We ran DFT-r2SCAN on IrMn₃V₄ in Pmmm and found that its plasma frequency is 4.30 eV, its rms Fermi velocity is 3.85 ×10⁵ m/s, its resistivity times mean free path is 12.0 ×10⁻¹⁶ Ω m², its lowest plasma frequency is 3.87 eV, its highest plasma frequency is 4.58 eV and its resistivity times mean free path along best axis is 9.40 ×10⁻¹⁶ Ω m².